Formula, System, Method, Remark, Result
"bcc Mo(211) with 4.1 Cl atoms per nm², deposited at random and annealed", "mean of 2 samples, 146 Å² surface cell", r²SCAN + Boltzmann transport, this method missed its lab check; the samples are probably one ordered structure, "diffuseness 1 - p of electron scattering (share of drift momentum lost, 0 if specular) 0.655; added resistivity times thickness per surface of a thick film (averaged over current directions) 7.52 μΩ cm nm; added resistivity times thickness per surface of a thick film (current along [1-1-1]) 6.75 μΩ cm nm; added resistivity times thickness per surface of a thick film (current along [01-1]) 8.28 μΩ cm nm"
isolated neutral Pd–Te atom pair, "lowest electronic state found, classical scattering by the repulsive part of the potential, Te striking Pd at rest, by laboratory energy", scalar-relativistic r²SCAN, not checked against measurements, nuclear stopping cross section (at 220 eV) 580 eV Å²; nuclear stopping cross section (at 660 eV) 1150 eV Å²; nuclear stopping cross section (at 2199 eV) 2160 eV Å²; nuclear stopping cross section (at 6597 eV) 3540 eV Å²